Computed values

Q: What does a mean-field microkinetic model on optB88-vdW//rev-vdW-DF2 (worse than guessing on published processes) give for thermal HfSi ALD on Si-terminated HfSi(210) (b < c < a) using a HfI$_{4}$/SiH$_{2}$Cl$_{2}$ pulse sequence (doses: 10 Pa for 2 s then 100 Pa for 10 s, with 5 s purges) (remark: this model missed its lab check; some by-products' volatility is assumed; no growth of HfSi; that may be false, as this functional puts deposition too far uphill)?
A: The net Hf growth per cycle (100 °C) is 0.00 atoms/nm², the net Si growth per cycle (100 °C) is 0.00 atoms/nm², the net Hf growth per cycle (200 °C) is 0.00 atoms/nm², the net Si growth per cycle (200 °C) is 0.00 atoms/nm², the net Hf growth per cycle (300 °C) is 0.00 atoms/nm² and the net Si growth per cycle (300 °C) is 0.00 atoms/nm².